Formula & Space group & Case & measured & Method & Remark & Result \\
\hline
ZrSn$_2$O$_6$ & P$\bar{3}$1m & - & - & r2SCAN & - & clamped-ion permittivity ε$_∞$ computed with the r2SCAN functional 4.33 \\
CuInCr$_4$Te$_8$ & F$\bar{4}$3m & - & - & r2SCAN & - & κ-weighted median phonon MFP (r2SCAN, BTE, 300 K) 71.5 nm; r2SCAN BTE 4ph share of heat-carrying phonon scattering at T = 300 K 7.0 % \\
powellite (CaMoO$_4$) & - & - & - & HSE06 & - & lattice thermal conductivity (LTC) along the highest-LTC direction, HSE06-BTE, 300 K 3.00 W m⁻¹ K⁻¹ \\
GeNbO4 & I41/amd & - & - & r2SCAN & - & B$_0$ 204 GPa \\
ordered Cd$_{0.2}$Zn$_{0.8}$S & P3m1 & (11$\bar{2}$1) slab & - & r2SCAN & may be polar & surface energy γ 0.51 J/m^2 \\
Sc2Mo3O12 & Pbcn & - & - & r²SCAN with independent particles and HSE06's gap & - & Abbe coefficient 26.4; polarization anisotropy of the absorption onset 0.04 eV; independent-particle electronic dielectric constant 3.45; maximum theoretical power conversion efficiency (PCE) of a solar absorber layer 500 nm thick 0.0 %; linear absorption coefficient at a wavelength of 589 nm 0.00 per μm \\
Al4TiO8 & C2/m & - & - & HSE06 & - & lattice thermal conductivity (LTC) along the highest-LTC direction, HSE06-BTE, 300 K 30.80 W m⁻¹ K⁻¹; κ$_L$ enhancement of the isotopically pure crystal over natural abundance at 300 K in HSE06 0.48 % \\
BaCuGa & P2$_1$3 & - & - & rev-vdW-DF2 & - & magnetic moment per atom 0.00 Bohr magnetons per atom \\
AcFeO$_3$ & Pm$\bar{3}$m & - & - & r²SCAN+U & - & shear modulus G 103 GPa; Young's modulus 261 GPa \\
Rb2Bi2O5 & P4/mmm & - & - & r²SCAN+rVV10, from the Fermi surface & - & ⟨ħω_p⟩ 4.20 eV \\
RbAg$_3$Al$_2$ & Cmcm & - & - & r2SCAN & - & magnetic moment per atom 0.00 Bohr magnetons per atom \\
Y$_3$AlS$_6$ & Pnnm & (100) slab & - & r2SCAN & - & surface energy γ 0.82 J/m^2 \\
Ni3Si4 & R-3m & - & - & r2SCAN & - & magnetic moment per atom 0.00 Bohr magnetons per atom \\
NaSrHfSbO$_6$ & F$\bar{4}$3m & - & - & r2SCAN & - & cell volume per atom 13.0 Å^3/atom \\
β-HgB$_4$O$_7$ & - & - & - & r2SCAN & - & lattice thermal conductivity along the most conductive direction at 300 K (BTE, r2SCAN) 9.39 W m⁻¹ K⁻¹ \\
YInTe$_3$ & Ama2 & - & - & TASK & - & calculated E$_g$ 1.71 eV \\
Rh$_7$B$_3$ & P6$_3$mc & - & density 10.823 g/cm³ (X-ray) & r2SCAN & - & crystal density 10.77 g cm⁻³; decomposition energy ΔE$_d$ (compound minus competing phases) 18 meV per atom; cohesive energy 5.91 eV/atom; total DOS at the Fermi energy 0.96 per eV per atom \\
Au$_2$GeO$_3$ & Cmc2$_1$ & (010) slab & - & r2SCAN & - & work function φ 6.14 eV \\
LiRhTiO4 & Imma & (110) surface & - & r2SCAN & - & ionization potential 4.89 eV \\
KMgAs & P4/nmm & - & - & ensemble Monte Carlo (on r²SCAN's valleys corrected by HSE06) & - & drop in electron drift velocity from its peak to its value at twice the peak field 30 %; maximum electron drift velocity 1.38 10⁷ cm/s; field required for 90% of maximum electron velocity 38 kV/cm; μ$_e$ along the field (Monte Carlo) 380 cm²/Vs; threshold field E$_{th}$ for peak electron velocity 49 kV/cm; average electron energy at 100 kV/cm 0.714 eV \\
pyrophanite (MnTiO3) & R-3 & - & - & Boltzmann equation in r²SCAN+U & - & coherence fraction κ$_C$/κ$_L$ at 300 K (r2SCAN+U, BTE) 6.02 %; mean relative phonon linewidth at 300 K (BTE, r2SCAN+U) 2.49 % \\
SrV$_4$O$_9$ & P4/n & - & - & r²SCAN, with HSE06's ε∞ & - & highest Γ-point phonon frequency including LO–TO splitting 1083 cm-1; refractive index for light polarised along the slowest principal axis 1.88 \\
AuCdSb & F$\bar{4}$3m & - & - & r2SCAN & - & E$_f$ -0.13 eV/atom \\
Cu2CoSiO5 & C2/m & temperature: 300 & - & Boltzmann equation in the hybrid HSE06 & - & average fractional linewidth Γ/ω at T = 300 K from the HSE06 phonon BTE 4.87 %; coherence fraction κ$_C$/κ$_L$ at 300 K (HSE06, BTE) 17.15 % \\
Hg2SeS & I-42d & - & - & r²SCAN+rVV10 & - & magnetic moment per atom 0.00 Bohr magnetons per atom \\
Al$_8$BiAs$_7$ & F$\bar{4}$3m & (110) slab & - & r2SCAN & - & surface energy γ 0.74 J/m^2 \\
Mg$_6$NiO$_8$ & Fm$\bar{3}$m & - & - & r²SCAN+U & - & relative weight of four-phonon processes in the scattering of heat-conducting phonons at 300 K (r2SCAN+U Boltzmann transport) 4.0 % \\
CdZn$_2$Te$_3$ & Imm2 & - & - & HSEsol & - & E$_f$ -0.56 eV/atom \\
MgB & R-3m & - & - & r²SCAN with the coupling to phonons & - & γ (r2SCAN, with SOC correction if any) 1.54 mJ/(mol K²) \\
BaMn$_2$Si$_2$O$_7$ & C2/c & - & - & r²SCAN+U & - & maximum magnetic moment on an individual atom 4.15 μ_B; magnetization 0.00 T; E(lowest non-FM order) − E(FM) -18 meV per magnetic atom \\
MnNb$_2$O$_6$ & Pbcn & - & - & harmonic phonons (r²SCAN, with PBEsol+U's Born charges) & - & lowest zone-centre optical mode frequency calculated with r2SCAN (negative if imaginary) 68 cm-1; r2SCAN maximum zone-center phonon frequency without the nonanalytic correction 838 cm-1; DFT (r2SCAN) frequency of the lowest-lying period-doubling lattice mode (imaginary taken as negative) 39 cm-1; phonon ω$_{min}$ (r2SCAN, negative if imaginary, else 0) 0 cm-1; maximum phonon wavenumber at the r2SCAN level 843 cm-1; average phonon frequency (r2SCAN) 366 cm-1 \\
Mg2CdZnSe4 & I-42m & (110) surface & - & r2SCAN & - & surface energy γ 0.47 J/m^2 \\